Computed values

| compound | theory | remark | d(ad–Ir), shortest, most stable site [Å] | perpendicular height over the clean surface's highest atom, in the most favorable site [Å] | Bader charge at the most stable site [e] | absolute Hirshfeld spin moment of the adatom at its most stable site [μB] |
|---|---|---|---|---|---|---|
| isolated Ir adatom on Ir(111) with in-surface Pb at a concentration of 1/4 ML | r2SCAN+rVV10 | a lower site may have been missed; the adatom is metastable, as it's lower once it enters or rearranges the surface; the added element's arrangement is assumed | 2.49 | 0.94 | -0.31 | 0.51 |